Computed values

Within r2SCAN ΔSCF on r2SCAN+rVV10 geometries, a Si atom (in Cl4Si2; bonded to Cl and Si, and to 2 O of the surface) of reacted Si2Cl6 (split into Cl4Si2 (on O) and 2 × Cl (on Hf)) on hydroxylated monoclinic (1̄11) HfO₂ with surface densities of 2.3 × 10¹⁴ cm⁻² terminal OH, 2.3 × 10¹⁴ cm⁻² bridging OH and 2.3 × 10¹⁴ cm⁻² H₂O (surface coverage 0.76 nm⁻²) (remark: not checked against measurements; other products may be lower) is found to have a Si 2p3/2 binding energy minus that of Si bonded to 3 Cl and Si in gaseous Si₂Cl₆ of -2.00 eV, an initial-state contribution to the Si 2p3/2 core-level shift relative to Si bonded to 3 Cl and Si in gas-phase Si₂Cl₆ of -0.96 eV and a Si 2p3/2 BE shift due to final-state effects (ref. Si bound to 3 Cl and Si in Si₂Cl₆ vapour) of -1.04 eV.

Within RPBE ΔSCF on r2SCAN+rVV10 geometries, a Si atom (bonded to 4 O) of intact adsorbed Si(OMe)4 on bare Cu(111) (coverage 1.14 per nm²) (remark: not checked against measurements; the hole is probably overscreened in this small cell) is found to have a core-level Si 2p3/2 binding-energy shift (relative to Si bonded to 4 O in gaseous Si(OMe)4, after adding the adsorbate-free surface's work function) of -0.05 eV.